DFT results

| crystal | system | method | remark | Arrhenius activation energy of the reaction from the adsorbed state (250 °C) [eV] | log10 of the rate constant of the reaction from the adsorbed state in s⁻¹ (250 °C) | log10 of the reverse rate constant in s⁻¹ (250 °C) | log10 of the reaction probability per collision (250 °C) |
|---|---|---|---|---|---|---|---|
| methylated a-SiO$_{2}$ (SiOCH model) with 2.8 Si-CH$_{3}$ and 1.4 OH per nm² | reaction O-H* + Si2Cl6 → O-Si(SiCl3)Cl2* + HCl, 1.45 nm² surface unit cell, gas-phase pressure of 10 Pa | transition-state theory on ωB97M-V//r2SCAN+rVV10 | r2SCAN+rVV10 missed its lab check on sticking probabilities; one patch of a glass that a learned potential made; the slab may have a lower form | 0.83 | 3.0 | 0.0 | -9.1 |